compound & symmetry & case & functional & remark & result \\
\hline
cubic rocksalt (B1) Al0.67Sc0.33N with magnesium and hafnium substituting 8.33% and 8.33% of the cations, respectively & - & fully relaxed Al24Sc16Hf4Mg4N48 supercell, one special quasi-random structure & HSE06 on r2SCAN+rVV10 geometries & the same calculation in r2SCAN+rVV10 missed its lab check & energy referenced to the wurtzite polymorph 17.6 meV per formula unit \\
amorphous In-Ga-Zn oxide (In:Ga:Zn = 3:2:1) & - & O atom (bonded to 3 In and 1 Zn at 1.94 to 2.41 Å), defect-free, quenched sample 2 & r2SCAN with semicore states & such values missed their lab check; a learned potential made the glass & ¹⁷O quadrupole coupling constant (C_Q) 2.40 MHz \\
IGZO & P2/m & vacancy-Al pair (VZn–AlZn), cation-ordered structure, lowest-energy configuration for each charge state & DD-r2SCAN & not checked against measurements & lowest diagonal component of the elastic dipole tensor in its principal axes, for charge state -1 and a Fermi level at the valence band edge (positive if it swells the crystal) -10.3 eV; middle eigenvalue of the elastic dipole tensor, charge state -1, EF at the valence band maximum (positive for lattice expansion) -6.5 eV; elastic dipole tensor, max. principal value (q = -1, EF at VBM, > 0 for expansion) -5.6 eV \\
N-substituted Cu(110) (one host atom replaced in the top layer) & - & N moves off-site on relaxation & rev-vdW-DF2 & this method missed its lab check on pure metals & substitution energy E_sub with NH3 gas minus 3/2 H2 as the N reservoir and solid Cu as the Cu reservoir 2.31 eV; segregation energy relative to the equivalent site 3.7 Å below the surface (negative if this site is favored) -1.18 eV \\
tungsten disilicide & I4/mmm & randomly distributed H interstitials, defect-to-lattice-site ratio 5.8:100, frozen ions, orientationally averaged & PBEsol + Kubo-Greenwood & not checked against measurements; the extrapolation to zero broadening is over 20% unsure; the host has few or slow carriers, so it may be off severalfold; functionals differ widely on it & residual resistivity ρ0 10.7 micro-ohm cm; ratio of residual resistivity ρ0 to defect content 1.8 μΩ cm per % of sites \\
bare diamond(100), with symmetric dimers (2×1) & - & surface C atom (bonded to 4 C; 1.5 Å below the surface's top heavy atom; one of 8 alike) & r2SCAN on r2SCAN+rVV10 geometries & - & Bader charge on C in the ground state 0.00 e; Bader charge of C with the core hole (hole charge included) -0.90 e \\
gaseous SFCl⁻ & - & doublet, anion of: chlorofluorosulfur & ωB97X-D3(BJ) & - & Hirshfeld charge of the sulfur atom -0.16 e; Hirshfeld charge of the fluorine atom -0.30 e; Hirshfeld charge of the chlorine atom -0.53 e; S Hirshfeld spin population 0.78; F Hirshfeld spin population 0.10; Cl Hirshfeld spin population 0.12 \\
a (101) superlattice of rutile TiO2 and ZrO2 & - & 2 and 1 cation planes in turn, stress-free, space group P21/c & HSE06 on r2SCAN+rVV10 geometries & not checked against measurements; the rutile cell can't hold a distortion that may lower it & calculated band gap Eg 3.78 eV \\
clean W(110) & - & MoF6 adsorbed on a full inhibitor layer of butanethiol (bound by BuSH → C4H9* + S* + ½ H2; 2.7 per nm²), 1.48 nm² supercell & transition-state theory on rev-vdW-DF2//r2SCAN+rVV10 & not checked against measurements; the inhibitors move aside, over an unknown barrier; with estimated vibrations & Arrhenius Ea for molecular desorption at 400 °C 1.51 eV; common logarithm of k_des in s⁻¹ for the molecularly adsorbed species leaving intact at 250 °C 2.0; common logarithm of k_des in s⁻¹ for the molecularly adsorbed species leaving intact at 400 °C 5.3; common logarithm of k_des in s⁻¹ for the molecularly adsorbed species leaving intact at 550 °C 7.3 \\
reaction of the F⁻ anion with the silicon nitride model compound Si(NH2)3-NHSi(OH)3 to break the Si–N bond under aqueous conditions & - & 3 extra explicit H2O, [etchant] = 1 M, associative pathway & ωB97M-V/C-PCM//B3LYP-D4 & this method missed its lab check; ωB97M-V's Si-N barriers are far below those from measured etch rates & effective activation Gibbs energy at 25 °C (maximum rise above the lowest preceding minimum, reactants included) 54.0 kJ mol⁻¹; base-10 logarithm of the per-bond Eyring rate in s⁻¹ at 25 °C and an etchant concentration of 1 mol L⁻¹ 3.3 \\
gaseous InH(OMe)2 & - & name: hydridodimethoxoindium & binary-encounter-Bethe (BEB) theory on Hartree-Fock orbitals with an ωB97M-V threshold & not checked against measurements & kiz (Maxwellian, Te = 2 eV) 3e-16 m³/s; kiz (Maxwellian, Te = 3 eV) 2.4e-15 m³/s; kiz (Maxwellian, Te = 5 eV) 1.5e-14 m³/s; kiz (Maxwellian, Te = 10 eV) 8.3e-14 m³/s \\
an isolated pair of neutral Be and Re atoms & - & lowest electronic state found, spin-unrestricted & scalar-relativistic Hartree-Fock & unlike r2SCAN's & 2M_S at R = 0.9 Å 3; 2M_S at R = 1 Å 3 \\
sapphire (alumina) & - & Ir dopant on an Al site (IrAl), spin magnetic moments of 2 and 1 μB in charge states +2 and +1, respectively & r2SCAN meta-GGA & such values missed their lab check & reorganization energy in charge state +2, from the optimized geometry of charge state +1 0.86 eV; Huang–Rhys factor in charge state +2, starting from the geometry of charge state +1 10; accepting-mode phonon energy ħΩ for charge state +2, along the +2/+1 configuration coordinate 68 meV; reorganization energy in charge state +1, from the optimized geometry of charge state +2 0.93 eV; Huang–Rhys factor in charge state +1, starting from the geometry of charge state +2 11; accepting-mode phonon energy ħΩ for charge state +1, along the +2/+1 configuration coordinate 70 meV \\
amorphous In-Zn oxide (In:Zn = 1:5) & - & Zn atom (bonded to 4 O; 3.57 Å from the defect) at interstitial H (charge -1; as H on metal; nearest metals Zn at 1.7 Å, Zn at 1.9 Å, Zn at 2.3 Å, Zn at 2.6 Å and Zn at 3.1 Å) & r2SCAN meta-GGA & such values missed their lab check; a learned potential made the glass; usually not the lowest form at this charge & C_Q (e²qQ/h) of ⁶⁷Zn 24.2 MHz; quadrupole asymmetry parameter η 0.56 \\
amorphous In-Ga-Zn oxide (In:Ga:Zn = 2:1:1) & - & O atom (neighbours Zn at 1.93 Å (which has 4 O), Zn at 1.95 Å (4 O), In at 2.14 Å (6 O), Ga at 2.16 Å (5 O); 3.12 Å from the defect) at an O vacancy (charge 0; the missing O was bonded to 1 Ga and 2 Zn; nearest metals Ga at 1.6 Å, Zn at 1.6 Å, Zn at 2.8 Å, Zn at 3.0 Å and Zn at 3.3 Å) & r2SCAN with a full core hole & such values missed their lab check; a learned potential made the glass & E_onset(with defect) − E_onset(without defect) for the same atom's O K-edge absorption 0.25 eV; O K-edge absorption centroid shift relative to the same atom without the defect 0.23 eV \\
P21/c ZrO2 with 6.25% of the cations replaced by Ce & - & epitaxially strained to the (001) plane of the polar phase at -2% biaxial strain, in its own lowest-energy orientation, single Zr30Ce2O64 SQS & HSE06 on r2SCAN+rVV10 geometries & not checked against measurements & highest occupied level relative to that of the polar Pca2_1 film, aligned at the anions -0.14 eV; ΔE_CBM vs polar Pca21 film (anion alignment) 0.09 eV \\